At the r2SCAN+rVV10 with HSE06 band edges level, V on Na's site in RbNaS (P4/nmm) (in the growth that favours it most) (remark: further charges may be stable) shows a defect formation energy ΔHD,q (q = +4, EF = EV) of -2.04 eV, a defect formation energy ΔHD,q (q = +3, EF = EV) of -2.78 eV, a defect formation energy ΔHD,q (q = +2, EF = EV) of -2.81 eV, a defect formation energy ΔHD,q (q = +1, EF = EV) of -1.12 eV and a defect formation energy ΔHD,q (q = 0, EF = EV) of 2.05 eV.
At the r2SCAN with HSE06 band edges level, interstitial S in HfS2 (Fd-3m) (in the growth that favours it most) (remark: further charges may be stable) shows a defect formation energy ΔHD,q (q = 0, EF = EV) of 1.11 eV.
According to r2SCAN with HSE06 band edges, a Mg atom occupying an In lattice site in trigonal Bi2In4S9 (#165) (4d site at (1/3, 2/3, 0.32), at the chemical potential limit minimizing the defect formation energy) (remark: further charges may be stable) has a defect formation energy ΔHD,q (q = +1, EF = EV) of 0.83 eV and a defect formation energy ΔHD,q (q = -1, EF = EV) of 1.08 eV.
According to r2SCAN with HSE06 band edges, an interstitial Cu atom in orthorhombic iridium sesquisulfide (Ir2S3) (#60) (at the defect's most favorable μ limit) has a defect formation energy ΔHD,q (q = +1, EF = EV) of 1.77 eV and a defect formation energy ΔHD,q (q = 0, EF = EV) of 3.49 eV.
At the r2SCAN+rVV10 with HSE06 band edges level, an O atom occupying a Br lattice site in β-zirconium nitride bromide (at the defect's most favorable μ limit) shows a defect formation energy ΔHD,q (q = +1, EF = EV) of 2.39 eV, a defect formation energy ΔHD,q (q = 0, EF = EV) of 2.44 eV and a defect formation energy ΔHD,q (q = -1, EF = EV) of 2.56 eV.
At the r2SCAN with HSE06 band edges level, a vacant B site in tetragonal Ag2InBSe4 (#82) (at the defect's most favorable μ limit) (remark: further charges may be stable) shows a defect formation energy ΔHD,q (q = +1, EF = EV) of 1.88 eV, a defect formation energy ΔHD,q (q = 0, EF = EV) of 2.00 eV and a defect formation energy ΔHD,q (q = -3, EF = EV) of 4.39 eV.
According to r2SCAN with HSE06 band edges, Ca on Mg's site in Ca3MgO4 (Cmmm) (in the growth that favours it most) (remark: Its formation energy is below zero at every Fermi level, so either the crystal takes up this defect in bulk, or a competing phase that would limit it isn't listed) has a defect formation energy ΔHD,q (q = 0, EF = EV) of -0.48 eV.
At the r2SCAN with HSE06 band edges level, interstitial O in alpha-lanthanum metaborate (at the defect's most favorable μ limit) (remark: further charges may be stable) shows a defect formation energy ΔHD,q (q = 0, EF = EV) of 2.60 eV, a defect formation energy ΔHD,q (q = -1, EF = EV) of 4.64 eV and a defect formation energy ΔHD,q (q = -2, EF = EV) of 6.94 eV.
According to r2SCAN with HSE06 band edges, a N atom occupying an O lattice site in inverse spinel magnesium gallium oxide (#74) (Wyckoff 8i, x = 0.24, y = 0.25, z = 0.0, growth conditions giving the defect its lowest formation energy) has a defect formation energy ΔHD,q (q = +1, EF = EV) of 1.25 eV, a defect formation energy ΔHD,q (q = 0, EF = EV) of 2.52 eV and a defect formation energy ΔHD,q (q = -1, EF = EV) of 5.04 eV.
At the r2SCAN with HSE06 band edges level, Sr vacancy in Sr3Co(CN)3 (P63/m) (in the growth that favours it most) (remark: further charges may be stable) shows a defect formation energy ΔHD,q (q = -2, EF = EV) of 3.94 eV.
According to r2SCAN with HSE06 band edges, a N atom occupying an O lattice site in rhombohedral CaSc2TiO6 (#146) (9b site (0.02, 0.33, 0.12), under growth conditions most favorable to the defect) has a defect formation energy ΔHD,q (q = +3, EF = EV) of -3.02 eV, a defect formation energy ΔHD,q (q = +2, EF = EV) of -1.32 eV, a defect formation energy ΔHD,q (q = 0, EF = EV) of 2.40 eV and a defect formation energy ΔHD,q (q = -1, EF = EV) of 4.36 eV.
At the r2SCAN+rVV10 with HSE06 band edges level, Se vacancy in In6Se7 (P21/m) (site 2e at 0.16 0.25 0.49, in the growth that favours it most) (remark: further charges may be stable) shows a defect formation energy ΔHD,q (q = +2, EF = EV) of 0.89 eV and a defect formation energy ΔHD,q (q = 0, EF = EV) of 1.40 eV.
At the r2SCAN with HSE06 band edges level, O on P's site in CdGa4P4S (R3m) (site 3a at 0 0 0.05, in the growth that favours it most) shows a defect formation energy ΔHD,q (q = +1, EF = EV) of 0.96 eV, a defect formation energy ΔHD,q (q = 0, EF = EV) of 2.24 eV and a defect formation energy ΔHD,q (q = -1, EF = EV) of 3.54 eV.
According to r2SCAN with HSE06 band edges, Ag vacancy in Ag3BO3 (R-3c) (in equilibrium with the phases into which the crystal would decompose) (remark: further charges may be stable) has a defect formation energy ΔHD,q (q = 0, EF = EV) of 1.18 eV and a defect formation energy ΔHD,q (q = -1, EF = EV) of 1.99 eV.
At the r2SCAN+rVV10 with HSE06 band edges level, a vacant Te site in tetragonal Hg3BeTe4 (#121) (at the defect's most favorable μ limit) (remark: further charges may be stable) shows a defect formation energy ΔHD,q (q = +2, EF = EV) of 0.82 eV, a defect formation energy ΔHD,q (q = 0, EF = EV) of 1.18 eV, a defect formation energy ΔHD,q (q = -1, EF = EV) of 2.12 eV, a defect formation energy ΔHD,q (q = -2, EF = EV) of 2.56 eV and a defect formation energy ΔHD,q (q = -3, EF = EV) of 4.06 eV.
According to r2SCAN with HSE06 band edges, an interstitial H atom in triclinic RuP3 (#2) (at the defect's most favorable μ limit) has a defect formation energy ΔHD,q (q = +1, EF = EV) of 0.47 eV, a defect formation energy ΔHD,q (q = -1, EF = EV) of 3.84 eV and a defect formation energy ΔHD,q (q = -2, EF = EV) of 6.07 eV.